At the DFT-PBEsol level, Au4Ag3CdIn (P-1) (P-1 order with 100% unlike pairs) shows a density of 14.11 g/cm³, a mean distance to the nearest neighbour of 2.887 Å, a lattice constant a of 5.025 Å, a lattice constant b of 7.729 Å and a lattice constant c of 8.769 Å. At the DFT-HSE06 level, TiPt2Al5 (P2/m) shows a lowest optical phonon at the zone centre (negative if imaginary) of 54.15 cm⁻¹.